{"compound": "Ca8Mg2Rh", "space_group": "C2/m", "method": "DFT (r2SCAN)", "mean Ca Bader volume [Å³]": 20.7, "mean Mg Bader volume [Å³]": 71.0, "mean Rh Bader volume [Å³]": 64.8}
{"compound": "AlB12H12", "space_group": "P-1", "method": "r²SCAN+rVV10", "mean Al Bader volume [Å³]": 12.2, "mean B Bader volume [Å³]": 6.6, "mean H Bader volume [Å³]": 10.3}
{"compound": "Pa(SeO3)2F", "space_group": "C2/c", "method": "DFT (r2SCAN)", "mean Pa Bader volume [Å³]": 15.3, "mean Se Bader volume [Å³]": 16.1, "mean O Bader volume [Å³]": 16.3, "mean F Bader volume [Å³]": 15.6}
{"compound": "LaNiPtGa2", "space_group": "P4/nmm", "method": "DFT (r2SCAN)", "mean La Bader volume [Å³]": 21.0, "mean Ni Bader volume [Å³]": 16.7, "mean Pt Bader volume [Å³]": 21.9, "mean Ga Bader volume [Å³]": 15.6}
{"compound": "RhV3S8", "space_group": "C2", "method": "r²SCAN+rVV10", "mean Rh Bader volume [Å³]": 13.4, "mean V Bader volume [Å³]": 8.5, "mean S Bader volume [Å³]": 22.6}
{"compound": "NiAu2Zn2", "space_group": "C2/m", "method": "DFT (r2SCAN)", "mean Ni Bader volume [Å³]": 12.2, "mean Au Bader volume [Å³]": 18.9, "mean Zn Bader volume [Å³]": 11.4}
{"compound": "W6Mo5Mn", "space_group": "P-1", "method": "DFT (r2SCAN)", "mean W Bader volume [Å³]": 16.6, "mean Mo Bader volume [Å³]": 15.2, "mean Mn Bader volume [Å³]": 11.7}
{"compound": "ordered Hf0.5Zr1.5CTe", "space_group": "P3m1", "method": "DFT (r2SCAN)", "mean Hf Bader volume [Å³]": 13.4, "mean Zr Bader volume [Å³]": 13.7, "mean C Bader volume [Å³]": 15.9, "mean Te Bader volume [Å³]": 29.0}
{"compound": "ScRu6Ga5", "space_group": "Cmmm", "method": "DFT (r2SCAN)", "mean Sc Bader volume [Å³]": 9.1, "mean Ru Bader volume [Å³]": 16.8, "mean Ga Bader volume [Å³]": 11.4}
{"compound": "LaIrPtAl2", "space_group": "P4/nmm", "method": "DFT (r2SCAN)", "mean La Bader volume [Å³]": 20.7, "mean Ir Bader volume [Å³]": 26.5, "mean Pt Bader volume [Å³]": 34.5, "mean Al Bader volume [Å³]": 7.0}
{"compound": "NbO(AsO4)", "space_group": "Pna21", "method": "DFT (r2SCAN)", "mean Nb Bader volume [Å³]": 8.9, "mean As Bader volume [Å³]": 7.8, "mean O Bader volume [Å³]": 16.8}
{"compound": "Y3Ru2Ag", "space_group": "P4/mmm", "method": "DFT (r2SCAN)", "mean Y Bader volume [Å³]": 15.3, "mean Ru Bader volume [Å³]": 26.2, "mean Ag Bader volume [Å³]": 27.8}
{"compound": "Mg2Co2In", "space_group": "Immm", "method": "DFT (r2SCAN)", "mean Mg Bader volume [Å³]": 6.5, "mean Co Bader volume [Å³]": 23.0, "mean In Bader volume [Å³]": 25.5}
{"compound": "Bi5O7F", "space_group": "C2/m", "method": "r²SCAN+rVV10", "mean Bi Bader volume [Å³]": 21.2, "mean O Bader volume [Å³]": 14.0, "mean F Bader volume [Å³]": 17.8}
{"compound": "Na4Sr2GeP4", "space_group": "Cc", "method": "r²SCAN+rVV10", "mean Na Bader volume [Å³]": 10.9, "mean Sr Bader volume [Å³]": 19.6, "mean Ge Bader volume [Å³]": 16.2, "mean P Bader volume [Å³]": 42.6}
{"compound": "Nd7Pt3", "space_group": "P63mc", "method": "DFT (r2SCAN)", "mean Nd Bader volume [Å³]": 26.8, "mean Pt Bader volume [Å³]": 34.1}
{"compound": "Na3AsSe3", "space_group": "P213", "method": "r²SCAN+rVV10", "mean Na Bader volume [Å³]": 9.8, "mean As Bader volume [Å³]": 23.6, "mean Se Bader volume [Å³]": 39.4}
{"compound": "SrMg30TiO32", "space_group": "P4/mmm", "method": "r²SCAN+U", "mean Sr Bader volume [Å³]": 13.1, "mean Mg Bader volume [Å³]": 4.5, "mean Ti Bader volume [Å³]": 9.6, "mean O Bader volume [Å³]": 14.3}
{"compound": "TiSb2", "space_group": "C2/m", "method": "DFT (r2SCAN)", "mean Ti Bader volume [Å³]": 11.7, "mean Sb Bader volume [Å³]": 28.4}
{"compound": "Ba2PuTaO6", "space_group": "C2/m", "method": "r²SCAN+U", "mean Ba Bader volume [Å³]": 23.3, "mean Pu Bader volume [Å³]": 17.4, "mean Ta Bader volume [Å³]": 9.0, "mean O Bader volume [Å³]": 14.1}
{"compound": "Ca3Rh2Zn9", "space_group": "Immm", "method": "DFT (r2SCAN)", "mean Ca Bader volume [Å³]": 13.6, "mean Rh Bader volume [Å³]": 21.3, "mean Zn Bader volume [Å³]": 18.4}
{"compound": "C28H24CoN6O8", "space_group": "P-1", "method": "r²SCAN+rVV10", "mean N Bader volume [Å³]": 18.1, "mean H Bader volume [Å³]": 4.7, "mean Co Bader volume [Å³]": 9.1, "mean C Bader volume [Å³]": 9.9, "mean O Bader volume [Å³]": 16.6}
{"compound": "KSmF4", "space_group": "Pnma", "method": "DFT (r2SCAN)", "mean K Bader volume [Å³]": 18.1, "mean Sm Bader volume [Å³]": 14.2, "mean F Bader volume [Å³]": 13.8}
{"compound": "Y2CoSi3", "space_group": "P6/mmm", "method": "DFT (r2SCAN)", "mean Y Bader volume [Å³]": 15.2, "mean Co Bader volume [Å³]": 18.1, "mean Si Bader volume [Å³]": 20.6}